{"formula": "HCl on the Co/Si-terminated (100) surface of CoSi", "xc": "detailed balance with unit sticking on optB88-vdW//rev-vdW-DF2", "remark": "the same calculation in rev-vdW-DF2 missed its lab check on binding energies", "log₁₀ of the desorption rate coefficient in s⁻¹ at 200 °C": 10.0, "log₁₀ of the desorption rate coefficient in s⁻¹ at 300 °C": 10.7, "log₁₀ of the desorption rate coefficient in s⁻¹ at 400 °C": 11.2}
{"formula": "SiF3N(CH3)2 adsorbed on Si-terminated TaSi2(10-12)", "xc": "detailed balance with unit sticking on optB88-vdW//rev-vdW-DF2", "remark": "the same calculation in rev-vdW-DF2 missed its lab check on binding energies", "log₁₀ of the desorption rate coefficient in s⁻¹ at 200 °C": 11.0, "log₁₀ of the desorption rate coefficient in s⁻¹ at 300 °C": 12.0, "log₁₀ of the desorption rate coefficient in s⁻¹ at 400 °C": 12.7}
{"formula": "H2 surface species on ScSi(010) with Sc and Si in the topmost layer (axis lengths c < a < b)", "xc": "detailed balance with unit sticking on rev-vdW-DF2", "remark": "this method missed its lab check on binding energies", "log₁₀ of the desorption rate coefficient in s⁻¹ at 200 °C": 11.9, "log₁₀ of the desorption rate coefficient in s⁻¹ at 300 °C": 12.1, "log₁₀ of the desorption rate coefficient in s⁻¹ at 400 °C": 12.3}
{"formula": "CH3F adsorbed on Ni-terminated δ-Ni2Si(100) (axes b < a < c)", "xc": "detailed balance with unit sticking on optB88-vdW//rev-vdW-DF2", "remark": "the same calculation in rev-vdW-DF2 missed its lab check on binding energies", "log₁₀ of the desorption rate coefficient in s⁻¹ at 200 °C": 10.9, "log₁₀ of the desorption rate coefficient in s⁻¹ at 300 °C": 11.5, "log₁₀ of the desorption rate coefficient in s⁻¹ at 400 °C": 11.9}
{"formula": "HF on (110)-oriented tetragonal MoSi2 with a mixed Mo/Si terminating layer", "xc": "detailed balance with unit sticking on rev-vdW-DF2", "remark": "this method missed its lab check on binding energies", "log₁₀ of the desorption rate coefficient in s⁻¹ at 200 °C": 11.0, "log₁₀ of the desorption rate coefficient in s⁻¹ at 300 °C": 11.5, "log₁₀ of the desorption rate coefficient in s⁻¹ at 400 °C": 11.9}
{"formula": "CO on the N/Ti-terminated (100) surface of TiN", "xc": "detailed balance with unit sticking on RPBE//rev-vdW-DF2", "remark": "the same calculation in rev-vdW-DF2 missed its lab check on binding energies", "log₁₀ of the desorption rate coefficient in s⁻¹ at 200 °C": 10.8, "log₁₀ of the desorption rate coefficient in s⁻¹ at 300 °C": 11.5, "log₁₀ of the desorption rate coefficient in s⁻¹ at 400 °C": 12.0}
{"formula": "Al(CH3)3 adsorbed on Rh(211)", "xc": "detailed balance with unit sticking on r²SCAN+rVV10//rev-vdW-DF2", "remark": "the same calculation in rev-vdW-DF2 missed its lab check on binding energies; some starts fell apart, so it may be short-lived; the slab's lower magnetic state isn't used", "log₁₀ of the desorption rate coefficient in s⁻¹ at 200 °C": -11.2, "log₁₀ of the desorption rate coefficient in s⁻¹ at 300 °C": -6.0, "log₁₀ of the desorption rate coefficient in s⁻¹ at 400 °C": -2.4}
{"formula": "SiHBr3 adsorbed on the Si-terminated Mo3Si(110) surface", "xc": "detailed balance with unit sticking on r²SCAN+rVV10//rev-vdW-DF2", "remark": "the same calculation in rev-vdW-DF2 missed its lab check on binding energies; some starts fell apart, so it may be short-lived", "log₁₀ of the desorption rate coefficient in s⁻¹ at 200 °C": 10.5, "log₁₀ of the desorption rate coefficient in s⁻¹ at 300 °C": 11.5, "log₁₀ of the desorption rate coefficient in s⁻¹ at 400 °C": 12.2}
{"formula": "SiI2(CH3)2 adsorbed on the Mo (110) facet", "xc": "detailed balance with unit sticking on r²SCAN+rVV10//rev-vdW-DF2", "remark": "the same calculation in rev-vdW-DF2 missed its lab check on binding energies; some starts fell apart, so it may be short-lived", "log₁₀ of the desorption rate coefficient in s⁻¹ at 200 °C": 0.0, "log₁₀ of the desorption rate coefficient in s⁻¹ at 300 °C": 2.8, "log₁₀ of the desorption rate coefficient in s⁻¹ at 400 °C": 4.8}
{"formula": "AlBr2Cl on the Al/Sc-terminated (111) surface of Al3Sc", "xc": "detailed balance with unit sticking on RPBE//rev-vdW-DF2", "remark": "the same calculation in rev-vdW-DF2 missed its lab check on binding energies", "log₁₀ of the desorption rate coefficient in s⁻¹ at 200 °C": 6.2, "log₁₀ of the desorption rate coefficient in s⁻¹ at 300 °C": 7.9, "log₁₀ of the desorption rate coefficient in s⁻¹ at 400 °C": 9.1}
{"formula": "SiH2Br2 adsorbed on the W (110) facet", "xc": "detailed balance with unit sticking on optB88-vdW//rev-vdW-DF2", "remark": "the same calculation in rev-vdW-DF2 missed its lab check on binding energies; some starts fell apart, so it may be short-lived", "log₁₀ of the desorption rate coefficient in s⁻¹ at 200 °C": -11.4, "log₁₀ of the desorption rate coefficient in s⁻¹ at 300 °C": -6.5, "log₁₀ of the desorption rate coefficient in s⁻¹ at 400 °C": -3.1}
{"formula": "cyclo[C(CHCH3)CHCHCHCH] adsorbed on Si-terminated NiSi2(111)", "xc": "detailed balance with unit sticking on r²SCAN+rVV10//rev-vdW-DF2", "remark": "the same calculation in rev-vdW-DF2 missed its lab check on binding energies", "log₁₀ of the desorption rate coefficient in s⁻¹ at 200 °C": -6.5, "log₁₀ of the desorption rate coefficient in s⁻¹ at 300 °C": -2.1, "log₁₀ of the desorption rate coefficient in s⁻¹ at 400 °C": 1.0}
{"formula": "SiCl2F2 adsorbed on the Si-terminated NbSi2(10-12) surface", "xc": "detailed balance with unit sticking on optB88-vdW//rev-vdW-DF2", "remark": "the same calculation in rev-vdW-DF2 missed its lab check on binding energies", "log₁₀ of the desorption rate coefficient in s⁻¹ at 200 °C": 12.2, "log₁₀ of the desorption rate coefficient in s⁻¹ at 300 °C": 12.7, "log₁₀ of the desorption rate coefficient in s⁻¹ at 400 °C": 13.1}
{"formula": "AlH2I adsorbed on Al-terminated Al3Ti(110)", "xc": "detailed balance with unit sticking on r²SCAN+rVV10//rev-vdW-DF2", "remark": "the same calculation in rev-vdW-DF2 missed its lab check on binding energies", "log₁₀ of the desorption rate coefficient in s⁻¹ at 200 °C": -6.2, "log₁₀ of the desorption rate coefficient in s⁻¹ at 300 °C": -2.1, "log₁₀ of the desorption rate coefficient in s⁻¹ at 400 °C": 0.8}
{"formula": "WO2Cl adsorbate on the silicon-terminated (112) face of tetragonal-phase WSi2", "xc": "detailed balance with unit sticking on r²SCAN+rVV10//rev-vdW-DF2", "remark": "the same calculation in rev-vdW-DF2 missed its lab check on binding energies", "log₁₀ of the desorption rate coefficient in s⁻¹ at 200 °C": -36.0, "log₁₀ of the desorption rate coefficient in s⁻¹ at 300 °C": -26.5, "log₁₀ of the desorption rate coefficient in s⁻¹ at 400 °C": -19.8}
{"formula": "AlCl adsorbed on Cu(111)", "xc": "detailed balance with unit sticking on r²SCAN+rVV10//rev-vdW-DF2", "remark": "the same calculation in rev-vdW-DF2 missed its lab check on binding energies", "log₁₀ of the desorption rate coefficient in s⁻¹ at 200 °C": -11.8, "log₁₀ of the desorption rate coefficient in s⁻¹ at 300 °C": -7.1, "log₁₀ of the desorption rate coefficient in s⁻¹ at 400 °C": -3.8}
{"formula": "H2(ads) on β-Mo2N(001) (Mo/N-term.)", "xc": "detailed balance with unit sticking on r²SCAN+rVV10//rev-vdW-DF2", "remark": "the same calculation in rev-vdW-DF2 missed its lab check on binding energies", "log₁₀ of the desorption rate coefficient in s⁻¹ at 200 °C": 8.4, "log₁₀ of the desorption rate coefficient in s⁻¹ at 300 °C": 9.5, "log₁₀ of the desorption rate coefficient in s⁻¹ at 400 °C": 10.3}
{"formula": "NO adsorbed on the Ir (211) facet", "xc": "detailed balance with unit sticking on r²SCAN+rVV10//rev-vdW-DF2", "remark": "the same calculation in rev-vdW-DF2 missed its lab check on binding energies", "log₁₀ of the desorption rate coefficient in s⁻¹ at 200 °C": -15.3, "log₁₀ of the desorption rate coefficient in s⁻¹ at 300 °C": -9.9, "log₁₀ of the desorption rate coefficient in s⁻¹ at 400 °C": -6.1}
{"formula": "surface-bound I atom on Si-terminated CoSi2(111)", "xc": "detailed balance with unit sticking on RPBE//rev-vdW-DF2", "remark": "the same calculation in rev-vdW-DF2 missed its lab check on binding energies", "log₁₀ of the desorption rate coefficient in s⁻¹ at 200 °C": -6.6, "log₁₀ of the desorption rate coefficient in s⁻¹ at 300 °C": -3.1, "log₁₀ of the desorption rate coefficient in s⁻¹ at 400 °C": -0.6}
{"formula": "NH3 adsorbed on Co(0001)", "xc": "detailed balance with unit sticking on rev-vdW-DF2", "remark": "this method missed its lab check on binding energies", "log₁₀ of the desorption rate coefficient in s⁻¹ at 200 °C": 6.8, "log₁₀ of the desorption rate coefficient in s⁻¹ at 300 °C": 8.2, "log₁₀ of the desorption rate coefficient in s⁻¹ at 400 °C": 9.2}
{"formula": "Si-terminated PtSi(011) slab (axes b < a < c) carrying adsorbed SiF3CH3", "xc": "detailed balance with unit sticking on r²SCAN+rVV10//rev-vdW-DF2", "remark": "the same calculation in rev-vdW-DF2 missed its lab check on binding energies", "log₁₀ of the desorption rate coefficient in s⁻¹ at 200 °C": 12.3, "log₁₀ of the desorption rate coefficient in s⁻¹ at 300 °C": 12.8, "log₁₀ of the desorption rate coefficient in s⁻¹ at 400 °C": 13.0}
{"formula": "RuO3 adsorbed on the Al-terminated RuAl(100) surface", "xc": "detailed balance with unit sticking on optB88-vdW//rev-vdW-DF2", "remark": "the same calculation in rev-vdW-DF2 missed its lab check on binding energies", "log₁₀ of the desorption rate coefficient in s⁻¹ at 200 °C": -52.8, "log₁₀ of the desorption rate coefficient in s⁻¹ at 300 °C": -40.4, "log₁₀ of the desorption rate coefficient in s⁻¹ at 400 °C": -31.7}
{"formula": "SiI2 on a NiSi(010) surface terminated by both Ni and Si atoms (indexed with b < a < c)", "xc": "detailed balance with unit sticking on RPBE//rev-vdW-DF2", "remark": "the same calculation in rev-vdW-DF2 missed its lab check on binding energies", "log₁₀ of the desorption rate coefficient in s⁻¹ at 200 °C": -3.7, "log₁₀ of the desorption rate coefficient in s⁻¹ at 300 °C": 0.0, "log₁₀ of the desorption rate coefficient in s⁻¹ at 400 °C": 2.5}
{"formula": "CH3C(CH2)CH3 adsorbed on the Ru (10-11) facet", "xc": "detailed balance with unit sticking on rev-vdW-DF2", "remark": "this method missed its lab check on binding energies", "log₁₀ of the desorption rate coefficient in s⁻¹ at 200 °C": 0.4, "log₁₀ of the desorption rate coefficient in s⁻¹ at 300 °C": 3.4, "log₁₀ of the desorption rate coefficient in s⁻¹ at 400 °C": 5.4}